Simulation summary

According to RPBE+D3, Ga2S2Se (space group P-3m1, No. 164) (at 4 GPa) has a mean density of states in a window of roughly ±0.2 eV centred on E_F of 0.412 states/eV per atom.